With DFT (PBEsol), we obtain for P21/c-phase HfO2 with 3.12% of cation sites La, 3.12% of cation sites Gd and 1.56% of O sites vacant to compensate charge (fully relaxed, single Hf30LaGdO63 SQS) (remark: not checked against measurements) a shortest edge of the pseudocubic cell of 5.121 Å, a middle edge of the pseudocubic cell of 5.205 Å and a longest edge of the pseudocubic cell of 5.292 Å.

Calculations on terbium-doped Hf0.5Zr0.5O2, monoclinic P21/c polymorph, 12.5% cation-site substitution, 3.12% of O sites vacant as compensation (fully relaxed, single Hf14Zr14Tb4O62 SQS) with DFT (LDA) (remark: not checked against measurements) yield a shortest edge of the pseudocubic cell of 5.120 Å, a middle edge of the pseudocubic cell of 5.178 Å and a longest edge of the pseudocubic cell of 5.263 Å.

With DFT (r2SCAN), we obtain for monoclinic (P21/c) ZrO2 with Se on 1.56% of the anion sites (fully relaxed Zr32O63Se supercell) (remark: not checked against measurements) a shortest edge of the pseudocubic cell of 5.163 Å, a middle edge of the pseudocubic cell of 5.271 Å and a longest edge of the pseudocubic cell of 5.297 Å.

Calculations on ZrO2 in the antipolar Pbca structure, dual-substituted on the cation sublattice with 3.12% Lu and 3.12% Nb (fully relaxed, single Zr30LuNbO64 SQS) with r²SCAN+rVV10 (remark: not checked against measurements) yield a shortest edge of the pseudocubic cell of 5.032 Å, a middle edge of the pseudocubic cell of 5.084 Å and a longest edge of the pseudocubic cell of 5.259 Å.

Calculations on the monoclinic P21/c phase of HfO2 with 12.5% of its cations replaced by silicon atoms grouped on neighbouring sites (fully relaxed Hf28Si4O64 supercell) with DFT (LDA) (remark: not checked against measurements; the monoclinic phase is strongly distorted) yield a shortest edge of the pseudocubic cell of 4.975 Å, a middle edge of the pseudocubic cell of 5.013 Å and a longest edge of the pseudocubic cell of 5.268 Å.

With DFT (LDA), we obtain for tetragonal P42/nmc ZrO2 with Lu and Nb substituting 6.25% and 6.25% of the cations, respectively (fully relaxed, single Zr28Lu2Nb2O64 SQS) (remark: not checked against measurements) a shortest edge of the pseudocubic cell of 5.031 Å, a middle edge of the pseudocubic cell of 5.050 Å and a longest edge of the pseudocubic cell of 5.102 Å.

Calculations on Hf0.5Zr0.5O2 + 12.5 at.% In (cation basis), orthorhombic Pbca, antipolar, with 3.12% of O sites empty to balance the dopant charge (fully relaxed, single Hf14Zr14In4O62 SQS) with DFT (r2SCAN) (remark: not checked against measurements) yield a shortest edge of the pseudocubic cell of 5.064 Å, a middle edge of the pseudocubic cell of 5.085 Å and a longest edge of the pseudocubic cell of 5.248 Å.

With r²SCAN+rVV10, we obtain for monoclinic P21/c Hf0.5Zr0.5O2 (polar-phase (011) in-plane lattice, ε∥ = -2%, this phase in its lowest-energy epitaxial orientation, single quasirandom Hf16Zr16O64 supercell) (remark: not checked against measurements) a shortest edge of the pseudocubic cell of 5.135 Å, a middle edge of the pseudocubic cell of 5.145 Å and a longest edge of the pseudocubic cell of 5.387 Å.

Calculations on tetragonal Hf0.5Zr0.5O2:Ti (P42/nmc, Ti at 12.5% of cations) (polar-phase (001) in-plane lattice, ε∥ = 0%, this phase in its lowest-energy epitaxial orientation, single quasirandom Hf14Zr14Ti4O64 supercell) with DFT (LDA) (remark: not checked against measurements; the tetragonal cell is distorted, and is tetragonal only on average) yield a shortest edge of the pseudocubic cell of 4.953 Å, a middle edge of the pseudocubic cell of 5.016 Å and a longest edge of the pseudocubic cell of 5.171 Å.

Calculations on P42/nmc-phase HfO2 whose cation sites are 3.12% La and whose anion sites are 1.56% F (fully relaxed, single Hf31LaO63F SQS) with hybrid DFT (HSE06) (remark: not checked against measurements; the tetragonal cell is distorted, and is tetragonal only on average) yield a shortest edge of the pseudocubic cell of 5.091 Å, a middle edge of the pseudocubic cell of 5.108 Å and a longest edge of the pseudocubic cell of 5.235 Å.

With DFT (r2SCAN), we obtain for monoclinic P21/c HfO2 (epitaxial constraint: polar phase (111), biaxial strain +1%, orientation chosen by lowest energy for this phase) (remark: not checked against measurements) a shortest edge of the pseudocubic cell of 4.923 Å, a middle edge of the pseudocubic cell of 5.085 Å and a longest edge of the pseudocubic cell of 5.290 Å.

With DFT (PBEsol), we obtain for HfO2 + 3.12 at.% Ba (cation basis), orthorhombic Pbca, antipolar, with 1.56% of O sites empty to balance the dopant charge (polar-phase (111) in-plane lattice, ε∥ = -3%, this phase in its lowest-energy epitaxial orientation, single quasirandom Hf31BaO63 supercell) (remark: not checked against measurements) a shortest edge of the pseudocubic cell of 4.950 Å, a middle edge of the pseudocubic cell of 5.031 Å and a longest edge of the pseudocubic cell of 5.180 Å.

With r²SCAN+rVV10, we obtain for tetragonal (P42/nmc) HfO2 with Y on 6.25% of the cation sites and compensating vacancies on 1.56% of the O sites (clamped to the polar phase's (001) plane at -1% biaxial strain, in its own lowest orientation, one quasi-random Hf30Y2O63 cell) (remark: not checked against measurements) a shortest edge of the pseudocubic cell of 4.984 Å, a middle edge of the pseudocubic cell of 5.089 Å and a longest edge of the pseudocubic cell of 5.192 Å.

With r²SCAN+rVV10, we obtain for barium-doped Hf0.5Zr0.5O2, monoclinic P21/c polymorph, 3.12% cation-site substitution, 1.56% of O sites vacant as compensation (polar-phase (001) in-plane lattice, ε∥ = -2%, this phase in its lowest-energy epitaxial orientation, single quasirandom Zr16Hf15BaO63 supercell) (remark: not checked against measurements) a shortest edge of the pseudocubic cell of 4.942 Å, a middle edge of the pseudocubic cell of 5.167 Å and a longest edge of the pseudocubic cell of 5.353 Å.

With hybrid DFT (HSE06), we obtain for P42/nmc-phase HfO2 whose cation sites are 12.5% Al and whose anion sites are 6.25% F (fully relaxed, single Hf28Al4O60F4 SQS) (remark: not checked against measurements; the tetragonal cell is distorted, and is tetragonal only on average) a shortest edge of the pseudocubic cell of 5.018 Å, a middle edge of the pseudocubic cell of 5.055 Å and a longest edge of the pseudocubic cell of 5.217 Å.

Calculations on Hf0.5Zr0.5O2 with the monoclinic P21/c structure and dual cation substitution by Ba (6.25%) and Ta (12.5%) (fully relaxed, single Hf13Zr13Ta4Ba2O64 SQS) with hybrid DFT (HSE06) (remark: not checked against measurements; the monoclinic phase is strongly distorted) yield a shortest edge of the pseudocubic cell of 5.158 Å, a middle edge of the pseudocubic cell of 5.206 Å and a longest edge of the pseudocubic cell of 5.429 Å.